DFT results

PBE0-D3(BJ) on r2SCAN+rVV10 geometries predicts that the reaction Si-C + HBr → Si-Br + H-C of one molecule with one Si-C bond in hydrogenated amorphous silicon carbonitride (SiCN:H) with 39% H (modelled as Si36N22C28H54) (at one 1.87 Å bond picked as typical, with the attacked Si bonded to 1 N and 3 C, and the leaving C to 2 H and 2 Si at angles of 105°, 113° and 117° to the bond) (remark: not checked against measurements; the glass is a bond-switching model) has an E(pre-reaction complex) − E(empty glass) − E(free molecule) of -0.48 eV.